Calculated properties

HfNb₂Si₂ (hafnium niobium silicide) [P4/mbm, no. 127] | r2SCAN | g(EF): 0.21 per eV per atom
D0a NbPt₃ | r2SCAN | g(EF): 0.56 per eV per atom
Ru-Pt compound Ru₃Pt [P6̄m2, no. 187] | r2SCAN | g(EF): 0.76 per eV per atom
BaN₂F [Pmmn, no. 59] | r2SCAN | g(EF): 0.048 per eV per atom
Sc₂Co₄GaGe₃ (scandium cobalt gallium germanide) [P4̄m2, no. 115] | r2SCAN | g(EF): 0.80 per eV per atom
V-Mo compound V₂Mo [C2/m, no. 12] | r2SCAN | g(EF): 1.04 per eV per atom
Mn-Fe-Rh compound Mn₂FeRh₃ [P4/mmm, no. 123] | r2SCAN | g(EF): 0.64 per eV per atom
Ti-Fe-Pt compound TiFe₂Pt₉ [P4/mmm, no. 123] | r2SCAN | g(EF): 0.60 per eV per atom